First-principles data

crystal & symmetry & theory & remark & energy of mixing from BaZnOSe and BaCdOSe in the Pm structure [meV/atom] \\
\hline
Ba2ZnCdO2Se2 & Pm & LDA & doubtful: it includes the strain energy of another functional's geometry & 10.79 \\